First-principles data

Q: What does DFT (PBEsol) give for V3Si5C8 (P3m1, No. 156) (on the lattice of Nb3Si5C8) (remark: doubtful: the cells may be in different spin or electronic states, so their differences needn't come from the stated change)?
A: The net spin moment is 0.05 Bohr magnetons per atom.

Task: estimate the HSE12 result for Ni2PtCo3FeMn (P2/m, No. 10) (+1.2% biaxial strain in the (001) plane).
Answer: net spin moment 1.90 Bohr magnetons per atom

Task: estimate the DFT (PBEsol) result for FeRbF6 (R-3m, No. 166).
Answer: net spin moment 0.38 Bohr magnetons per atom

Task: estimate the DFT (PBEsol) result for NiPtCo (P3m1, No. 156) (+1.5% biaxial strain in the (11-20) plane).
Answer: net spin moment 0.92 Bohr magnetons per atom

Q: What does HSE06 hybrid DFT give for KNiRhCl6 (P-31c)?
A: The net spin moment is 0.22 Bohr magnetons per atom.

Task: estimate the LDA (VWN) result for AlFe6Ge (P-6m2, No. 187) (spins ferromagnetic).
Answer: net spin moment 1.47 Bohr magnetons per atom

Task: estimate the r²SCAN+rVV10 result for SnNi7 (P-6m2, No. 187) (-3.6% biaxial strain in the (0001) plane).
Answer: net spin moment 0.40 Bohr magnetons per atom

Task: estimate the MS-PBEl result for TaCoPt2Al4 (P4/mmm).
Answer: net spin moment 0.14 Bohr magnetons per atom

Task: estimate the WC result for FeSn2 (I4/mcm) (+1.5% shear strain between [100] and [001]).
Answer: net spin moment 0.51 Bohr magnetons per atom

Q: What does HSE06 hybrid DFT give for Cm3CdO4 (R-3m, No. 166)?
A: The net spin moment is 0.00 Bohr magnetons per atom.

Q: What does r2SCAN meta-GGA give for MoNa3O4 (I-42m, No. 121) (on the lattice of Na3CrO4)?
A: The net spin moment is 0.12 Bohr magnetons per atom.

Task: estimate the DFT (PBEsol) result for Cu5Ni2 (R-3m, No. 166).
Answer: net spin moment 0.12 Bohr magnetons per atom

Task: estimate the DFT (PBEsol) result for FePtCu (Imm2) (spins 120° spiral).
Answer: net spin moment 0.00 Bohr magnetons per atom

Q: What does DFT-LDA give for MnNi3Lu2Ge4 (P-4m2, No. 115) (remark: doubtful)?
A: The net spin moment is 0.15 Bohr magnetons per atom.

Task: estimate the r2SCAN meta-GGA result for Pd7Mn (Cmmm, No. 65).
Answer: net spin moment 0.83 Bohr magnetons per atom

Task: estimate the DFT-LDA result for Ni9Rh2Cr (P4/mmm, No. 123).
Answer: net spin moment 0.16 Bohr magnetons per atom